DFT results

crystal & symmetry & method & calculated band gap [eV] \\
\hline
yttrium indium oxide (Y$_9$In$_3$O$_2$) & P$\bar{3}$m1 & optB88-vdW & 0.00 \\
intermetallic NiAg$_3$ & P4/nmm & optPBE-vdW & 0.00 \\